Calculated properties

Compound; Symmetry; Case; Functional; Surface formation energy [J/m^2]
In2SbBi(110) surface; I-42d; 9.4 Å thick film; LDA; 0.5